Calculated properties

compound	symmetry	system	method	remark	result
MoGeO₄	I4₁md	-	r2SCAN	-	density of states within about 0.4 eV of the Fermi energy 0.149 states/eV per atom; spin polarization around the Fermi energy 95.61 %; largest local magnetic moment (spin contribution) 1.274 Bohr magnetons
Rh2NiZn3	P-3m1	(10-10) surface, 10.8 Å film	r2SCAN	-	mean distance to the closest neighbouring atom 2.488 Å; separation of the film's two opposite outermost atomic planes 9.631 Å; shortest interatomic contact 2.343 Å
Mg₃Y₃Ir₂Zn	P31m	Ta substituting for Y (TaY), on 1 of 9 sublattice sites	vdW-DF-cx	-	density of states within about 0.4 eV of the Fermi energy 0.661 states/eV per atom
Ca₂MgPAs	Cmc2₁	neutral P vacancy (VP), 30-atom host supercell, chemical potentials taken from the elemental phases	TPSS	doubtful: it includes the strain energy of another functional's geometry	formation energy 3.8 eV
Y₈GeSe₃S₃	R3̄m	neutral Y vacancy (VY) (5-fold site), 30-atom host supercell, chemical potentials taken from the elemental phases	PBEsol	-	formation energy 2.6 eV
U₃Fe₂NiAl₃	P6̄2m	-	r2SCAN	doubtful	density of states within about 0.4 eV of the Fermi energy 1.128 states/eV per atom; spin polarization around the Fermi energy 49.79 %; largest local magnetic moment (spin contribution) 2.072 Bohr magnetons
Sc₆ReO₁₂	R3̄	-	HISS	-	net magnetic moment μ 0.1 Bohr magnetons per atom
Zr₂TiN(100)	Immm	9.9 Å thin film	HSE06	-	calculated Eg 0.0 eV
Cs₂NbOCl₅	I4mm	Se substituting for Cl (SeCl) (site 1 of 2), on 1 of 20 sublattice sites	r2SCAN+rVV10	-	calculated max. energy gap near EF 0.892 eV; calculated ε(lowest unoccupied) − ε(highest occupied) 0.892 eV
CuI3	P-1	neutral I vacancy (site 1 of 3), 32-atom cell, Cu-rich	MACE-MPA-0 (machine-learned potential)	doubtful: it relaxed to a cell whose proportions differ from the given one's by over 8%	formation energy 0.0 eV
KAuC₂	P4/mmm	neutral C-on-Au antisite (CAu), 32-atom host supercell	HSE06	-	net spin magnetic moment per cell 1 Bohr magnetons; largest local magnetic moment (spin contribution) 0.193 Bohr magnetons
MgYPt₂	Fm3̄m	-	r2SCAN+SOC	-	ΔHf -1.0 eV/atom
AgZrPO5	C2/c	Ge substituting for P, 1 in 4	AM05	-	net spin magnetic moment per cell 0.998 Bohr magnetons; largest local magnetic moment (spin contribution) 0.359 Bohr magnetons
silver zinc phosphate (AgZnPO₄)	I4̄	Sn substituting for P (SnP), on 1 of 5 sublattice sites	r2SCAN	-	calculated max. energy gap near EF 1.867 eV; calculated ε(lowest unoccupied) − ε(highest occupied) 0.000 eV
Zr₃NbGa₂C₂	P3m1	neutral C vacancy (VC) (next to 6 Zr), 32-atom host supercell	PBEsol	-	density of states within about 0.4 eV of the Fermi energy 0.443 states/eV per atom
Sr2Au3Ag	Cm	(010) surface, 9.4 Å film	r2SCAN+SOC	-	vacuum work function 3.4 eV
Pt₂Co₄Ni₃IrAl₁₀	Cm	-	r2SCAN	doubtful: the reference from which the result counts may be unsound	energy of mixing ΔE_mix (reference states: PtCo₂Ni₂Al₅ and PtCo₂Ir₂Al₅, both in space group R3m) -5.078 meV atom⁻¹
K₂Mg₂CuAgSe₄	P1̄	-	LDA	doubtful	hole effective mass (harmonic mean over directions) 0.786 m_0
Hf₂Zr₂S₅Te₃	-	As substituting for S (AsS) (site 3 of 5) in a sheet, on 1 of 15 sublattice sites	HSE06	-	density of states within about 0.4 eV of the Fermi energy 0.081 states/eV per atom
Hf₃S₅Te	P3m1	Bi substituting for Te (BiTe), on 1 of 4 sublattice sites	LDA	doubtful: it includes the strain energy of another functional's geometry	substitutional energy 1.1 eV
Ba₂SrLu₂O₅Te	I4/mmm	-	PBEsol	-	atomic volume 19 Å^3/atom
K₂TiSnO₆	P4mm	Pb substituting for Sn (PbSn), on 1 of 4 sublattice sites	HISS	-	net spin magnetic moment per cell 8 Bohr magnetons; largest local magnetic moment (spin contribution) 0.564 Bohr magnetons
post-perovskite magnesium metagermanate	Cmcm	Ru substituting for Ge (RuGe), on 1 of 6 sublattice sites	r2SCAN+rVV10	-	calculated ε(lowest unoccupied) − ε(highest occupied) 0.940 eV
NbNi₄Al₅(110)	P4/mmm	8.1 Å thin film	HSE06	-	calculated Eg 0.0 eV
Ti₃CrCN₃	R3m	neutral N-on-C antisite (NC), 32-atom host supercell, chemical potentials taken from the elemental phases	MACE-MPA-0 (machine-learned potential)	-	formation energy -1.6 eV
HfTi₅Ga₆	Immm	neutral Ti vacancy (VTi) (site 1 of 3), 36-atom host supercell, chemical potentials taken from the elemental phases	MACE-MPA-0 (machine-learned potential)	-	formation energy 1.6 eV
Ca₂MgO₃(001)	Immm	19.5 Å thin film	rigid-ion Morse (force field)	-	surface energy σ 1.5 J m⁻²
CoCuAl	P3m1	Pt substituting for Cu (PtCu), with 11.1% platinum	PBEsol	-	density of states within about 0.4 eV of the Fermi energy 0.838 states/eV per atom; spin polarization around the Fermi energy -37.37 %; net spin magnetic moment per cell 8.696 Bohr magnetons; largest local magnetic moment (spin contribution) 0.994 Bohr magnetons
Hf₂PdP₂(101̄0)	P6₃/mmc	13.5 Å thin film	HSE06	-	calculated Eg 0.0 eV
MoMn₂Al	P4/mmm	-	PBEsol	-	K0 224 GPa
LaAg₂Si₂(100)	I4/mmm	4.3 Å thin film	r2SCAN	-	vacuum work function 3.7 eV
fluorite-type americium dioxide	-	-	HSE06	doubtful	density of states within about 0.4 eV of the Fermi energy 0.449 states/eV per atom; spin polarization around the Fermi energy 100 %